Calculations on trigonal Pb<sub>2</sub>Sc<sub>6</sub>S (P-3m1) with GGA-PBEsol yield a formation energy of -0.69 eV/atom.